Computed values

PBE+U gives Li$_3$MnNi$_2$O$_6$ (space group C2/m, #12) a volume of 8.9 Å³ per atom.